Calculated properties

At the LDA level, a sheet of WS2 shows a CBM depth below vacuum of 3.95 eV.

According to r2SCAN, monoclinic CuAl7 (P2/m) has an electronic density of states near the Fermi level (within about 0.4 eV) of 0.363 states/eV per atom.

At the PBE level, Zn substituting for Al (Zn_Al) in hexagonal Zr10Al3Sb3 (P-62m) (1/6 substitution) shows a ΔE_sub of 0.60 eV.

According to PBE, a (100) slab of orthorhombic ordered CdS0.2Se0.8 (Imm2) (8.7 Å thick layer) has a surface energy γ of 0.27 J m⁻².